Computed values

Q: What does PBE0-D3(BJ) on r2SCAN+rVV10 geometries give for the reaction Si-O + H2O → Si-OH + H-O of one molecule with one Si-O bond in reduced-density amorphous SiO$_2$ (representative scissile bond of 1.61 Å, attacked Si center 4-fold coordinated by O, departing O 2-fold by Si with a bond angle of 146°) (remark: the same calculation in r2SCAN+rVV10 missed its lab check on reaction energies; the glass is a bond-switching model)?
A: The energy change on reaction, starting from the free gas and the gas-free glass (negative when favoured) is 0.45 eV.

Q: What does ωB97M-V//ωB97X-D3(BJ) give for gaseous Zn(OH)(Me-amd) (name: (N,N'-dimethylacetamidinato)(hydroxo)zinc) (remark: not checked against measurements; the ion is at best metastable)?
A: The vertical electron detachment energy of the anion is 0.62 eV.

Task: estimate the ωB97M-V//ωB97X-D3(BJ) result for the gas-phase reaction Ru(chd)(CO)2 + Si(NH2)4 → RuH(NHSi(NH2)3)(chd)(CO)2 (second reactant: a molecular model of an amino group; surface modeled: silicon nitride; chd: 1,3-cyclohexadiene) (remark: not checked against measurements; a species has a lower, rearranged form; the path may end in a higher isomer of the product).
Answer: molar reaction enthalpy Δ$_r$H at T = 298 K 19.3 kJ/mol, reaction Gibbs free energy (T = 100 °C, p = 1 bar) 88.6 kJ/mol, reaction Gibbs free energy (T = 200 °C, p = 1 bar) 107.9 kJ/mol, reaction Gibbs free energy (T = 300 °C, p = 1 bar) 127.1 kJ/mol and reaction Gibbs free energy (T = 400 °C, p = 1 bar) 146.2 kJ/mol

Task: estimate the ωB97M-V/SMD//B3LYP-D4 with no outer waters result for MoF$_6$²⁻ (aq) (octahedral coordination, spin triplet).
Answer: HOMO level -7.918 eV, energy of the lowest unoccupied molecular orbital (which may be diffuse) 0.000 eV, Gibbs energy of solvation in a continuum solvent -826.8 kJ/mol and dipole moment about the center of mass 0.00 D

Task: estimate the LAK result for La$_{11}$Ni$_4$In$_9$ (No. 65) (DFT-r2SCAN optimised structure, c$_0$ < a$_0$ < b$_0$).
Answer: areal ballistic conductance for transport normal to the (001) plane 0.346 ×10¹⁵ S/m², areal ballistic conductance for transport normal to the (100) plane 0.134 ×10¹⁵ S/m², areal ballistic conductance for transport normal to the (010) plane 0.146 ×10¹⁵ S/m², areal ballistic conductance for transport normal to the (110) plane 0.144 ×10¹⁵ S/m², areal ballistic conductance for transport normal to the (101) plane 0.339 ×10¹⁵ S/m² and areal ballistic conductance for transport normal to the (011) plane 0.344 ×10¹⁵ S/m²

Task: estimate the r2SCAN meta-GGA result for the asymmetric 47° (1 $\bar{1}$ 0)/($\bar{1}$ $\bar{5}$ 2) GB in θ-phase CuAl$_2$.
Answer: largest interstitial void radius (void center to nearest nucleus) 2.04 angstrom

Q: What does HSE06 on r2SCAN geometries give for an O atom (bonded to 2 Ga and 1 Zn at 1.80 to 2.03 Å) in amorphous In-Ga-Zn-O (In:Ga:Zn = 1:3:2) (undefected host, quenched structure no. 4) (remark: such values missed their lab check; a learned potential made the glass)?
A: The electric quadrupole coupling constant C_Q of the O-17 nucleus is 6.27 MHz.

Task: estimate the PBEsol (partly with r2SCAN force constants) + T-matrix and Boltzmann transport result for Al$_{Ga}$ in alpha-Ga$_2$O$_3$ (No. 167) (uncharged defects, concentration 1×10^20 cm^-3) (remark: the same calculation in r2SCAN missed its lab check).
Answer: phonon thermal conductivity normal to the c-axis at 300 K 14.6 W/m·K and lattice thermal conductivity along the c axis at 300 K 15.2 W/m·K

Q: What does PBEsol on HSE06 geometries give for a Sn$_{Ga}$-V$_{Ga}$ pair in InGaZnO$_4$ (No. 10) (Ga and Zn ordered in rows, charge -1, spin 1/2, about C1 symmetry, nucleus: Ga with 5 O at 1.85 to 2.21 Å, 1.88 Å from the atom with the most spin) (remark: this charge is never the stable one; the isotropic part lacks core polarization)?
A: The Fermi contact term for ⁶⁹Ga is -71.6 MHz and the dipolar hyperfine coupling T(⁶⁹Ga) (A∥ = A$_{iso}$ + 2T) is -0.42 MHz.

Q: What does LAK on r2SCAN geometries give for an O atom (bonded to 2 In, 1 Ga and 1 Zn at 1.84 to 2.30 Å) in amorphous In-Ga-Zn-O (In:Ga:Zn = 2:1:2) (undefected host, quenched structure no. 4) (remark: such values missed their lab check; a learned potential made the glass)?
A: The electric quadrupole coupling constant C_Q of the O-17 nucleus is -3.33 MHz.

Task: estimate the CCSD(T)//PBE0-D3(BJ) result for the gas-phase reaction NbF5 + SiH4 → NbHF4 + SiH3F (remark: not checked against measurements).
Answer: ΔH(298 K) of reaction 34.5 kJ/mol

Q: What does ωB97M-V//ωB97X-D3(BJ) give for the gas-phase dissociative electron attachment e⁻ + InMe2(OiPr) → InMe2⁻ + OiPr (remark: not checked against measurements)?
A: The thermochemical threshold E$_{th}$(0 K) is 2.22 eV.

Task: estimate the PBE0-D3(BJ)//ωB97X-D3(BJ) result for the gas-phase dissociative electron attachment e⁻ + W(O)Me2 → W(O)Me⁻ + CH3 (remark: not checked against measurements; a ground state's spin is unsure).
Answer: thermochemical threshold E$_{th}$(0 K) 2.07 eV

Task: estimate the GGA-PBEsol result for the band of the antisymmetric deformation of GeH3 bonded to Ge (2 modes per cell) at the reacting site after the step GeH4(g) + Cl* → GeH3* + HCl(g) (at a surface Ge atom next to Si) on Cl-covered Si(001)-2×1 (2.4 nm² cell) (remark: not checked against measurements; the product may have lower forms).
Answer: infrared band strength per cell for out-of-plane polarisation 0.3 km/mol

Task: estimate the ωB97M-V//r2SCAN+rVV10 result for aniline adsorbed on AlN(0001) with 0.75 ML NH$_2$ + 0.25 ML NH$_3$ on the surface Al atoms (in-plane cell area 1.00 nm²) (remark: not checked against measurements; the polar slab has an unscreened field).
Answer: molecular E$_{ads}$, negative for exothermic adsorption -0.73 eV

Task: estimate the rev-vdW-DF2 result for CH$_3$OH(ads) on Ir(211) (remark: this method missed its lab check).
Answer: chemisorption or physisorption energy (negative if bound) -0.92 eV and reaction energy to form it from the gases CH$_4$, H$_2$O and H$_2$ 0.26 eV